Simulation summary

DFT-r2SCAN run on ErPd3S4 (space group Pm-3n) finished: maximum phonon energy = 47 meV
PBEsol + spin-orbit coupling run on L12 ScPt3 (space group Pm-3m) finished: maximum phonon energy = 34 meV
DFT-r2SCAN run on InCuSm (space group P-62m) finished: maximum phonon energy = 23 meV
DFT-r2SCAN run on CuYGe (space group P63/mmc) finished: maximum phonon energy = 31 meV
DFT-r2SCAN run on Sc2Se (space group Cmcm) finished: maximum phonon energy = 33 meV
DFT-r2SCAN run on Sn2Zn2Ba (space group P4/nmm) finished: maximum phonon energy = 23 meV
DFT-r2SCAN run on anti-Th3P4-type La4Sb3 finished: maximum phonon energy = 18 meV
PBEsol on HSE06 bands + spin-orbit coupling run on alpha-quartz GeO2 (space group P3121), holes (remark: At their thermal speed the carriers would travel less than 0.5 nm between collisions, so transport in bands, which the calculation assumes, doesn't hold) finished: maximum phonon energy = 118 meV
DFT-r2SCAN run on Ta3ZrC4 (space group Pm-3m) finished: maximum phonon energy = 92 meV
DFT-r2SCAN run on Sc8As4PS3 (space group R-3m) finished: maximum phonon energy = 40 meV
DFT-r2SCAN run on CaNiIn2 (space group Cmcm) finished: maximum phonon energy = 25 meV
PBEsol on HSE06 bands + spin-orbit coupling run on orthorhombic antimony selenide (space group Pnma), p-type conduction finished: maximum phonon energy = 28 meV
DFT-r2SCAN run on Ti2GeSi (space group P21/m) finished: maximum phonon energy = 57 meV
DFT-r2SCAN run on Al2TaTi3C2 (space group P3m1) finished: maximum phonon energy = 87 meV
PBEsol + spin-orbit coupling run on pyrite-type PtBi2 (space group Pa-3) finished: maximum phonon energy = 18 meV
DFT-r2SCAN run on Cu2Nb (space group P6/mmm) finished: maximum phonon energy = 37 meV
DFT-r2SCAN run on Au3Er (space group Pmmn) finished: maximum phonon energy = 17 meV
DFT-r2SCAN run on CsCl-type CdTm finished: maximum phonon energy = 16 meV
DFT-r2SCAN run on LaPd2Al2 (space group P4/nmm) finished: maximum phonon energy = 37 meV
DFT-r2SCAN run on SnIrHo (space group P-62m) finished: maximum phonon energy = 24 meV
DFT-r2SCAN run on Rh2Sb (space group Pnma) finished: maximum phonon energy = 29 meV
DFT-r2SCAN run on ZnPdCaSi2 (space group I-4m2) finished: maximum phonon energy = 53 meV
DFT-r2SCAN run on hexagonal ZrP (space group P63/mmc) finished: maximum phonon energy = 49 meV
DFT-r2SCAN run on Bi2CoHf6 (space group P-62m) finished: maximum phonon energy = 27 meV